Calculated properties

Task: estimate the one-shot HSE06 on r2SCAN+rVV10 orbitals and geometries result for a free-standing (111) film of 5 cation layers cut from polar orthorhombic (Pca21) HfO2 (polar axis c, with 1 × (O replaced by 2 Cl) on each face per 45 Å² cell) (remark: not checked against measurements; the k-mesh can miss a band edge).
Answer: χ (bulk CBM, P⁺ surface) 1.67 eV and electron affinity (EA) based on the bulk conduction band edge, on the face with negative polarisation charge 3.72 eV

Q: What does one-shot HSE06 on r2SCAN+rVV10 orbitals and geometries give for an unsupported 6-cation-layer (100) slab cleaved from ferroelectric o-Hf0.5Zr0.5O2 (Pca21) (bare slab in a 1×2 supercell, with c as the polar axis and Hf planes alternating with Zr planes) (remark: not checked against measurements; the k-mesh can miss a band edge)?
A: The χ (bulk CBM, P⁺ surface) is 2.83 eV and the electron affinity (EA) based on the bulk conduction band edge, on the face with negative polarisation charge is 3.03 eV.

Task: estimate the one-shot HSE06 on r2SCAN+rVV10 orbitals and geometries result for an unsupported 8-cation-layer (101) slab cleaved from ferroelectric o-ZrO2 (Pca21) (c-axis polarization, 37 Å² cell, 3 H2O added to each surface, 1 H⁺ relocated from the positively poled to the negatively poled surface) (remark: not checked against measurements; sensitive to the arrangement of H; the k-mesh can miss a band edge).
Answer: χ (bulk CBM, P⁺ surface) 0.61 eV and electron affinity (EA) based on the bulk conduction band edge, on the face with negative polarisation charge 0.86 eV

Q: What does r2SCAN+rVV10 give for a free-standing (100) film of 12 cation layers cut from rock salt (Fm-3m) ZnO (bare) (remark: not checked against measurements; the k-mesh can miss a band edge)?
A: The electron affinity measured from the bulk E_C to the mean of the two surface vacuum levels is 3.75 eV.

Q: What does one-shot HSE06 on r2SCAN+rVV10 orbitals and geometries give for a free-standing (100) film of 4 cation layers cut from β (C2/m) Ga2O3 (indexed on a 12.2 × 3.0 × 5.8 Å cell, bare) (remark: not checked against measurements; the k-mesh can miss a band edge)?
A: The electron affinity measured from the bulk E_C to the mean of the two surface vacuum levels is 4.08 eV.

Q: What does one-shot HSE06 on r2SCAN+rVV10 orbitals and geometries give for the 12-cation-layer rutile (P42/mnm) TiO2(001) slab in vacuum (bare surfaces) (remark: not checked against measurements; one-shot gaps come out too wide in this compound; the k-mesh can miss a band edge)?
A: The electron affinity measured from the bulk E_C to the mean of the two surface vacuum levels is 2.83 eV.

Task: estimate the one-shot HSE06 on r2SCAN+rVV10 orbitals and geometries result for a substrate-free cubic CeO2 film (Fm-3m fluorite phase, (110) orientation, 8 cation layers) (H2O adsorbed on both faces, 6 per 42 Å² on each) (remark: not checked against measurements; some molecules are loosely bound and turn easily; sensitive to the arrangement of H; one-shot gaps come out too wide in this compound; the k-mesh can miss a band edge).
Answer: electron affinity measured from the bulk E_C to the mean of the two surface vacuum levels 3.14 eV

Task: estimate the one-shot HSE06 on r2SCAN+rVV10 orbitals and geometries result for a wurtzite AlN (0001) slab model (space group P63mc, 4 cation layers, no substrate) (2×2 slab, positive and negative faces covered with OH⁻ and H⁺, respectively, at 3 per 33 Å² each) (remark: not checked against measurements; sensitive to the arrangement of H; the k-mesh can miss a band edge).
Answer: χ (bulk CBM, P⁺ surface) 0.71 eV and electron affinity (EA) based on the bulk conduction band edge, on the face with negative polarisation charge -0.53 eV

Q: What does one-shot HSE06 on r2SCAN+rVV10 orbitals and geometries give for an isolated slab of 8 cation layers cleaved from bulk α-Al2O3 (corundum, R-3c) along the (01-12) plane (orientation given for a 4.8 × 4.8 × 13.0 Å bulk cell, each surface carrying 1 adsorbed HF per 24 Å²) (remark: not checked against measurements; sensitive to the arrangement of H; the k-mesh can miss a band edge)?
A: The electron affinity measured from the bulk E_C to the mean of the two surface vacuum levels is 1.37 eV.

Q: What does r2SCAN+rVV10 give for a free-standing (0001) film of 4 cation layers cut from layered hexagonal (P63/mmc) GaN (indexed on a 3.3 × 3.3 × 4.7 Å cell, bare) (remark: not checked against measurements; the k-mesh can miss a band edge)?
A: The electron affinity E_ea of the termination with the higher vacuum energy, using the bulk conduction band edge is 3.18 eV and the E_vac − E_CBM(bulk) at the face with the lower vacuum level is 3.15 eV.

Q: What does one-shot HSE06 on r2SCAN+rVV10 orbitals and geometries give for the 10-cation-layer rutile (P42/mnm) GeO2(001) slab in vacuum (bare surfaces) (remark: not checked against measurements; the k-mesh can miss a band edge)?
A: The electron affinity measured from the bulk E_C to the mean of the two surface vacuum levels is 4.33 eV.